Computed values

compound; space group; system; theory; remark; result; measured
tetragonal Cu₂LuLaO₂Se₂; P4mm, #99; -0.8% uniaxial strain parallel to [100]; DFT (r2SCAN); without LO-TO splitting; highest optical phonon frequency at Γ 498 cm^-1; -
tetragonal CuSbSn; P4/nmm, #129; -; DFT (r2SCAN); -; V/N 23 Å³ per atom; -
orthorhombic Ga₃As₂Sb; Pmn2₁, #31; in the unit cell of Al₃As₂Sb; hybrid DFT (HSE06); -; theoretical VBM–CBM gap 0.5 eV; -
hexagonal SrLiAs; P6₃/mmc, #194; -; EV93; -; hole effective mass (harmonic mean over directions) 0.286 m0; -
BaIrSiO6; P312; -2% uniaxial strain along [11-20]; vdW-DF-C09; -; magnetic moment 0.1 μB/atom; -
monoclinic AuRbSeO₂; C2/c, #15; -; DFT (r2SCAN); -; electron effective mass 0.63 m0; -
trigonal Li₆OTe₂; P3̄m1, #164; -; DFT (r2SCAN); -; "ρ 3.494 g/cm³; average nearest-neighbor distance 2.140 angstrom; cell length a 6.049 angstrom; unit cell dimension c 4.692 angstrom; d_avg (Li site to first-shell neighbours) 1.920 angstrom"; -
monoclinic FePTe; P2₁/c, #14; -; PBE0; -; theoretical VBM–CBM gap 2.6 eV; -
Pt2PdAl; Fmmm; -; SOGGA; -; formation energy -0.7 eV per atom; -
rhombohedral MgSn₄Se₂Te₃; R3m, #160; in the unit cell of Pb₄MgSe₂Te₃; HISS; -; theoretical smallest valence-to-conduction band gap at the same k-point 0.619 eV; -
hexagonal ScTe; P6₃/mmc, #194; -0.8% (0001) biaxial strain; DFT (r2SCAN); -; "average DOS within approximately ±0.2 eV of the Fermi level 0.595 states/eV per atom; strain energy per atom 0.866 meV atom⁻¹; mean in-plane normal stress in the tension-positive convention -0.700 GPa"; -
tetragonal Al₂RhPd₃Ta₂; I4mm, #107; -; DFT (r2SCAN); -; formation energy -0.7 eV per atom; -
tetragonal Al₂AsSb; P4̄m2, #115; -0.5% uniaxial strain parallel to [110]; DFT (r2SCAN); -; theoretical smallest valence-to-conduction band gap at the same k-point 1.038 eV; -
PdSnIn2; Cmmm; -; DFT (r2SCAN); -; formation energy -0.1 eV per atom; -
trigonal Ni₂Pt₇; P3̄1m, #162; +0.8% (112̄0) biaxial strain; DFT (PBEsol); without LO-TO splitting; highest optical phonon frequency at Γ 207 cm^-1; -
W3IrPt2; P4/mmm; -; PET-OMat-S (machine-learned potential); -; V/N 15 Å³ per atom; -
cubic CaNaP; F4̄3m, #216; -; DFT (PBEsol); -; V/N 25 Å³ per atom; -
rhombohedral Hg₄CdMg₂Se₇; R3m, #160; -; hybrid DFT (HSE06); -; theoretical VBM–CBM gap 0.6 eV; -
CoRhIn2O8; P-1; -; PBEsol+SOC; -; magnetic moment 0.2 μB/atom; -
rutile TiO2; P42/mnm; -; r2SCAN+D3(BJ)-ATM; -; "mean high-frequency relative permittivity 6.989; orientationally averaged refractive index in the long-wavelength limit 2.644; birefringence n∥ − n⊥ relative to the optic axis 0.224"; electronic permittivity = 7.37 (rutile, weighted mean over directions), refractive index = 2.9 (rutile, larger of the two principal indices), size of the birefringence = 0.287 (rutile, at 589 nm)
cubic AuPt₆As; Fm3̄m, #225; -; hybrid DFT (HSE06); without LO-TO splitting; highest optical phonon frequency at Γ 193 cm^-1; -
monoclinic Ru₂W₂CN; Pm, #6; -; DFT (r2SCAN); -; formation energy 0.1 eV per atom; -
tetragonal Mg₄LaGe₃; P4/mmm, #123; -; DFT (PBEsol); -; V/N 22 Å³ per atom; -
CaCd2ZnO4; Imma; -; DFT (PBEsol); -; theoretical VBM–CBM gap 0.6 eV; -
tetragonal InZn₂AgO₄; I4̄2m, #121; -; hybrid DFT (HSE06); -; theoretical VBM–CBM gap 1.2 eV; -
trigonal Sn₂Ir₂Cd; P3̄m1, #164; +1% (0001) biaxial strain; DFT (PBEsol); without LO-TO splitting; highest optical phonon frequency at Γ 200 cm^-1; -
cubic Co₂Si₃Ge; Pn3̄m, #224; -; DFT-LDA; -; theoretical VBM–CBM gap 0.0 eV; -
triclinic BaB₂SiS₆; P1, #1; -; hybrid DFT (HSE06); -; theoretical smallest valence-to-conduction band gap at the same k-point 3.885 eV; -
tetragonal Al₂CuRh₃; P4/mmm, #123; -; HSEsol+SOC; -; average DOS within approximately ±0.2 eV of the Fermi level 0.307 states/eV per atom; -
NiO; P3m1; -; DFT (r2SCAN); doubtful: two programs disagree under PBEsol; unit cell dimension c 13.28 angstrom; -
tetragonal Al₄Ir₅Ge; P4/mmm, #123; +1% uniaxial strain parallel to [110]; DFT (PBEsol); -; "cell length a 2.951 angstrom; ρ 13.90 g/cm³; average nearest-neighbor distance 2.591 angstrom; shortest Al–neighbor distance in the first coordination shell 2.572 angstrom; distance from aluminum to the furthest atom in its first coordination sphere 3.236 angstrom"; -
Al4PAsSb2; R3m; +1.2% shear strain between [1-100] and [11-20]; optB88-vdW; -; "strain energy per atom 0.452 meV atom⁻¹; shear stress 0.464 GPa"; -